Calculated properties

Within HSE06+D3(BJ), Mo2 Nb1 Se8 V1 (Pmm2) is found to have a density of states within about 0.4 eV of the Fermi level of 0.197 states/eV per atom, a spin polarisation near the Fermi level of -26.12 %, a largest spin moment on one atom of 1.137 μB and an energy of mixing from MoVSe4 and MoNbSe4 in the Pmma structure of -11.21 meV/atom. A Zn_Al center (site 1 of 3) in Al9 Mg5 (R3̄m) (on 1 of 36 sublattice sites) was studied in LDA, where its density of states within about 0.4 eV of the Fermi level equals 0.403 states/eV per atom. Within r2SCAN+rVV10, CuAl4 (I4/mmm) (remark: doubtful: the k-mesh, or the interpolation on it, may be too coarse) is found to have a density of states within about 0.4 eV of the Fermi level of 0.296 states/eV per atom. Mn1 Pt1 (P4/mmm) was studied in HSE06 (remark: not the ground state), where its density of states within about 0.4 eV of the Fermi level equals 0.221 states/eV per atom, its spin polarisation near the Fermi level equals -14.29 % and its largest spin moment on one atom equals 4.285 μB. Experimentally, it has an ordered moment of 4.3 μB (tetragonal, for Mn, 290 K). Within r2SCAN, Mo3 Se7 Te1 V1 (P3m1) is found to have a density of states within about 0.4 eV of the Fermi level of 0.167 states/eV per atom, a spin polarisation near the Fermi level of -11.49 % and a largest spin moment on one atom of 1.101 μB. Within HSE06, ordered BaGa₀.₅Al₀.₅ (R3m) is found to have a density of states within about 0.4 eV of the Fermi level of 0.619 states/eV per atom. Pd substituting for Pt (site 1 of 2) in D022 VPt3 (I4/mmm) (1 in 24) was studied in r2SCAN+rVV10, where its density of states within about 0.4 eV of the Fermi level equals 0.830 states/eV per atom, its spin polarisation near the Fermi level equals 36.10 %, its net spin moment of the cell equals 7.923 μB and its largest spin moment on one atom equals 1.312 μB. An As_Te center (site 1 of 2) in ordered PtS₀.₂₅Se₁.₂₅Te₀.₅ (P3m1) (on 1 of 6 sublattice sites) was studied in r2SCAN+D3(BJ), where its density of states within about 0.4 eV of the Fermi level equals 0.261 states/eV per atom.